Task: estimate the PBEsol result for Te_At in a sheet of At (site fraction 1/32).
Answer: net spin moment of the cell 1 μB and largest spin moment on one atom 0.285 μB

Q: What does PBEsol give for neutral Zn_Tl in monoclinic TlZnCl3 [No. 9] (30 atoms per supercell)?
A: The net spin moment of the cell is 1 μB and the largest spin moment on one atom is 0.352 μB.